Computed values

[r2SCAN+rVV10] amorphous 45.4HfO2·25.9TiO2·20.5SiO2·8.1Al2O3 (remark: a learned potential made the glass): high-frequency relative permittivity (ε_∞) = 3.86, static relative permittivity = 15.4